First-principles data

According to r2SCAN+rVV10, the ligand transfer F* + HCl → Cl* + HF, which hands Cl to a top Al atom (originally bonded to 5 F) on α-AlF₃(11-20) surface (1.39 nm² surface cell) has an atomic charge of the reacting Al atom at the transition state from Bader analysis of 2.64 e, an atomic charge of the reacting F atom at the transition state from Bader analysis of -0.80 e, an atomic charge of the reacting H atom at the transition state from Bader analysis of 0.53 e and an atomic charge of the reacting Cl atom at the transition state from Bader analysis of -0.56 e.
According to DFT-r2SCAN, the recoil ejection of F from the surface of Si(100)-(2×1), with one F on each dimer atom (kick 25° from the outward normal at a random open azimuth to the F atom, which has 1 F-Si bond to the surface and is outermost, 1.18 nm² cell at 0 K) (remark: this method missed its lab check on differences between elements' cohesive energies) has an unrelaxed binding energy of F (cost of removal as a neutral atom, all atoms fixed) of 5.72 eV.
At the ωB97M-V//ωB97X-D3(BJ) level, the gas-phase dissociation HfCpMe3⁺ → HfCpMe2 + CH3⁺ (remark: not checked against measurements) shows a D(0 K) of 4.76 eV.
According to HSE06 on r2SCAN geometries, an O atom (bonded to 1 In and 2 Ga; 2.48 Å from the defect) at an O vacancy (charge +2; the missing O was bonded to 1 In, 1 Ga and 1 Zn; nearest metals In at 2.4 Å, Zn at 2.4 Å, Ga at 3.2 Å, Ga at 3.3 Å and In at 3.4 Å) in a-InGaZnO (In:Ga:Zn = 1:3:2) (remark: such values missed their lab check; a learned potential made the glass; includes a lasting rearrangement of the glass) has an electric quadrupole coupling constant C_Q of the O-17 nucleus of 6.88 MHz.
According to r2SCAN+rVV10//rev-vdW-DF2, the reaction Mo((CH3)3CN)2(N(CH3)2)2* → Mo((CH3)3CN)(N(CH3)2)2* + (CH3)3CN* on Si-terminated hexagonal MoSi2(10-11) (remark: the same calculation in rev-vdW-DF2 missed its lab check; the saddle has no imaginary mode on a rigid slab) has a transition-state energy relative to the adsorbed reactant of 0.44 eV and a transition-state energy relative to the gas-phase reactant of -2.37 eV.
At the ωB97M-V//r2SCAN+rVV10 level, the reaction AlMe3 → AlMe2* + Me* (AlMe3 = trimethylaluminium) on a-HfO₂ with a surface OH coverage of 6.7 per nm² (1.19 nm² supercell) (remark: not checked against measurements; one patch of a glass that a learned potential made) shows a reaction energy to the adsorbed products, relative to the separated reactants of -1.76 eV.
At the PW6B95-D3(BJ)//ωB97X-D3(BJ) level, the gas-phase abstraction Ni(tmeda)Cl2 + CH3 → Ni(tmeda)Cl + CH3Cl (tmeda: tetramethylethylenediamine) (remark: the same calculation in ωB97M-V missed its lab check on activation energies; spin-contaminated; a far lower saddle may exist) shows a ΔH‡(298 K) relative to separated reactants on the doublet surface of 53.9 kJ/mol.
According to PBEsol ΔSCF on HSE06 geometries, an O atom (bonded to 2 Si at 1.61 to 1.67 Å with an angle of 125°; 2.3 Å from the defect's centre; 0.8 Å into the amorphous Si3N4 from the interface) at a Si dangling bond (backed by two N and one O) with added Cl (charge 0; 0.1 Å into the amorphous SiO2 from the interface) in a stack of SiO₂/Si₃N₄ (remark: atoms' shifts narrowly missed their lab check; one small model of the interface) has an EB(O 1s, with defect) − EB(O 1s, same atom without defect) of 0.27 eV, an initial-state term of ΔEB(O 1s) relative to the same atom in the defect-free model of 0.29 eV and a final-state contribution to the O 1s core-level shift relative to the same atom without the defect of -0.02 eV.
According to DFT (LDA), ilmenite-type CdSnO3 (stress-free) (remark: not checked against measurements; the ilmenite-type cell's phonons weren't tested) has a total energy referenced to the perovskite polymorph of -33.9 meV per formula unit.
At the r2SCAN+rVV10 level, tricarbonyl(trimethylenemethane)ruthenium adsorbed on a full inhibitor layer of butanethiol (bound by BuSH → C4H9S* + ½ H2; 5.4 per nm²) on bare (111) face of platinum (1.67 nm² supercell) shows a shortest oxygen–hydrogen distance, from the molecule to an inhibitor of 2.62 Å, a vertical position of the precursor's Ru atom relative to the topmost non-hydrogen atom of the unperturbed layer, positive above of 2.8 Å and a net Bader charge of the adsorbed molecule of -0.02 e.
According to DFT-r2SCAN, ferroelectric Pca21-phase Hf₀.₅Zr₀.₅O₂ with uncompensated V_O (3.12% of O sites) (fully relaxed, one Hf₁₆Zr₁₆O₆₂ special quasirandom structure (SQS), single-domain, x_1 along the long axis and x_3 along P, with P referenced to fluorite) (remark: not checked against measurements) has a piezoelectric stress constant e33 of -1.66 C/m2, a piezoelectric stress constant e31 of -1.62 C/m2, a piezoelectric stress constant e32 of -1.58 C/m2, a piezoelectric stress constant e15 of -0.25 C/m2 and a piezoelectric stress constant e24 of 0.67 C/m2.
At the DFT-HSE06 level, a Ga atom (bonded to 4 O at 1.81 to 1.90 Å; 0.5 Å into the amorphous InGa3Zn2O8 from the interface) in a stack of amorphous Al2O3 on amorphous InGa3Zn2O8 (remark: one small model of the interface) shows an IAO partial charge on Ga in the ground state of 1.08 e.